DFT (r2SCAN) gives ordered Al$_{1.5}$Ga$_{0.5}$SiO$_5$ [Pnn2, No. 34] an average distance from Ga to its 5 nearest neighbors of 1.962 Å.